Calculated properties

DFT-PBEsol run on CuPt-ordered In2AsSb (R3m), (11-20) surface, 8.9 Å film finished: E_vac − E_CBM = 4.01 eV
DFT-r2SCAN run on SnSi2Ge3C6 (Cm) finished: ΔE_f = 0.22 eV/atom
DFT-PBE run on Sn3PbTe4 (Pm-3m) finished: mass density = 6.649 g/cm^3, average nearest-neighbor distance ⟨d_NN⟩ = 3.224 angstrom, unit-cell parameter a = 6.448 angstrom, average distance from Sn to its 6 nearest neighbors = 3.224 angstrom, average distance from Pb to its 6 nearest neighbors = 3.224 angstrom
DFT-HSE06 run on chalcopyrite AgInSe2 (I-42d), (110) surface, 4.4 Å film finished: E_vac − E_CBM = 3.78 eV
HSE06@PBE run on (11-20)-oriented ordered Mg0.5Cd0.5S surface (P3m1, #156), 8.1 Å slab finished: valence band maximum below the vacuum level = 7.00 eV
DFT-PBE run on ordered Ta0.5Nb0.5P (Imm2, #44), neutral Ta antisite on the Nb site (TaNb), -2% biaxial strain in the (001) plane ({001} in the parent tetragonal cell), 36-atom supercell finished: mean outward displacement of first-shell atoms from the defect site = 0.001 angstrom, maximum atomic displacement in the host lattice = 0.005 angstrom
DFT-PBE run on MoAs (I41md, #109), P at the As position (PAs), biaxial ε_∥ = +0.5% on (001), 5.56% P finished: electronic DOS in a window of about ±0.4 eV centered on the Fermi energy = 0.646 states/eV per atom
DFT-PBEsol run on B20 CoSi (P213), (001) surface, 8.8 Å film finished: E_surf = 2.26 J m-2
PET-OMat-S (machine-learned potential) run on In3Ga2AlP6 (Pm, #6) finished: atomic volume = 23.5 Å^3/atom
PBE+D3(BJ) run on 3R-MoS2, 2D form, number of layers: 1 finished: hole effective mass (harmonic mean over directions) = 0.579 m₀
DFT-PBE run on (100)-oriented Rh3Co2Al5 surface (C2/m, #12), 6.0 Å slab finished: average nearest-neighbor distance ⟨d_NN⟩ = 2.484 angstrom, slab thickness between the outermost nuclei = 4.740 angstrom, closest atom–atom distance = 2.426 angstrom
PET-OMat-S (machine-learned potential) run on (110)-oriented NbAs2 surface (I4/mmm, #139), 7.2 Å slab finished: E_surf = 0.72 J m-2